formula & space group & system & functional & result \\
\hline
1T-ZrTe2 & P-3m1 & Ru substituting for Zr, 1 in 9 & r2SCAN+rVV10 & cell length a 3.919 Å; c-axis lattice parameter 6.777 Å; average of the 6 shortest interatomic distances from the doping site 2.765 Å; volume change per atom -2.614 % \\
Pt2PdAu9 & P4/mmm & neutral Au vacancy (site 1 of 4), 24-atom cell, from the pure elements & PET-OMat-S (machine-learned potential) & formation energy 0.86 eV \\